DFT results

Within PET-MAD-S 1.6 (machine-learned potential), intermetallic K3NaGa6 (I4mm) (remark: doubtful: the cell and its end members may not have kept one structure) is found to have a mixing energy relative to K2Ga3 and Na2Ga3 in the I4/mmm structure of 14.05 meV/atom.
KNa3Ga6 (I4mm) was studied in DFT (LDA) (remark: doubtful: the cell and its end members may not have kept one structure), where its mixing energy relative to K2Ga3 and Na2Ga3 in the I4/mmm structure equals 7.692 meV/atom.